Calculated properties

| Compound | System | Method | Remark | O 1s XPS peak position on a binding-energy scale zeroed at the adsorbate-free surface's vacuum level and calibrated with one measured line [eV] | O 1s binding energy shift relative to the substrate peak [eV] |
|---|---|---|---|---|---|
| hydroxylated monoclinic HfO2(-111) surface (2.3 terminal OH/nm², 2.3 bridging OH/nm²) | surface O atom (bonded to Hf, and to Hf of the adsorbate; accepting an H bond from O; level with the adsorbate-free surface's top heavy atom) beside the adsorbed product of the step O-Hf(OMe)3* + H2O → O-Hf(OH)(OMe)2* + MeOH (earlier: Hf(OMe)4 monomer binds at O-H and loses OMe as MeOH), coverage 0.76 per nm² | HSE06 ΔSCF on r²SCAN+rVV10 geometries | its lab check passed, but had no case like this; the product may have lower forms | 535.07 | -0.12 |